Computed values

HSE (33% exact exchange) defect energies in mass action predicts that GaAs with 50% GaP, doped with 10^17.1 cm⁻³ Be, grown at 480 °C with anion share 0.6 and 10^−3.5 bar of hydrogen, annealed at 350 °C (remark: an upper limit) has a compensating charge density (log10 of the value in cm⁻³) of 12.

Our DFT code (r2SCAN) gives Ge–50% Si alloy with boron doping of 10^20 cm⁻³, grown at 900 °C under a hydrogen partial pressure of 10^−2.5 bar and post-annealed at 400 °C (remark: an upper limit) a compensating charge density (log10 of the value in cm⁻³) of 12.

VASP (PBEsol with hybrid band edges) gives Ge, doped with 10^17.8 cm⁻³ Ga, grown at 600 °C with 10^−1 bar of hydrogen, annealed at 300 °C (remark: an upper limit) a compensating charge density (log10 of the value in cm⁻³) of 12.

Our DFT code (r2SCAN) gives Na-doped (10^18.62 cm⁻³) SnS alloyed with 35% SnSe and grown at 200 °C with an anion share of 1 (remark: an upper limit) a compensating charge density (log10 of the value in cm⁻³) of 12.

Our DFT code (r2SCAN) predicts that WS₂:Nb (N_Nb = 10^20.35 cm⁻³, T_growth = 1100 °C, anion share = 0.85) (remark: an upper limit) has a compensating charge density (log10 of the value in cm⁻³) of 12.

HSE06 defect energies with mass action gives WSe₂:Nb (N_Nb = 10^20.64 cm⁻³, T_growth = 1100 °C, anion share = 0.7) (remark: an upper limit) a compensating charge density (log10 of the value in cm⁻³) of 12.

Our DFT code (r2SCAN) gives GaP, doped with 10^17 cm⁻³ Zn, grown at 500 °C with anion share 0.7 and 10^−1 bar of hydrogen, annealed at 475 °C (remark: an upper limit) a compensating charge density (log10 of the value in cm⁻³) of 12.

VASP (PBEsol with hybrid band edges) predicts that MoTe2, doped with 10^19.5 cm⁻³ Nb, grown at 650 °C with anion share 0.3 (remark: an upper limit) has a compensating charge density (log10 of the value in cm⁻³) of 12.

Our DFT code (r2SCAN) gives CuGaO2, doped with 10^20.63 cm⁻³ Mg, grown at 1100 °C with anion share 0.53 and copper share 1 and 10^−2 bar of hydrogen, annealed at 775 °C (remark: hydrogen from H2 or its compound with the anion, whichever gives it the lower chemical potential) a compensating charge density (log10 of the value in cm⁻³) of 15.54.

VASP (PBEsol with hybrid band edges) predicts that arsenic-doped WS₂ with a dopant concentration of 10^17.1 cm⁻³, annealed at 425 °C after growth at 600 °C, an anion share of 0.3 and a hydrogen partial pressure of 10^−3.5 bar (remark: hydrogen from H2 or its compound with the anion, whichever gives it the lower chemical potential; an upper limit) has a compensating charge density (log10 of the value in cm⁻³) of 12.

Our DFT code (r2SCAN) predicts that Na-doped (10^16 cm⁻³) SnS alloyed with 50% SnSe and grown at 320 °C with an anion share of 1 (remark: an upper limit) has a compensating charge density (log10 of the value in cm⁻³) of 12.

HSE (33% exact exchange) defect energies with mass action predicts that Na-doped CuGaSe₂ (10^16 cm⁻³) grown at 600 °C with an anion share of 1 and a Cu share of 1 has a compensating charge density (log10 of the value in cm⁻³) of 15.81.